Calculations on RbSnH2 [C2] with BEEF-vdW yield an E_f of -0.10 eV per atom.

With PET-MAD-S 1.6 (machine-learned potential), we obtain for BaScCuSe3 [Cmcm] an atomic volume of 24.2 Å³/atom.